{"compound": "Si", "space_group": "Fd-3m, cubic", "system": "boron replacing silicon at the Shockley partial of 90° character, Burgers vector 1/6⟨112⟩, line along ⟨110⟩, glide plane (111), core structure: glide set, with the double-period reconstruction, one defect per 15.4 Å of line", "method": "r2SCAN", "nearest-neighbour distance of B in the bulk, charge state -1 [Å]": 2.08, "Löwdin atomic charge on B in the bulk (q = -1) [e]": -0.76}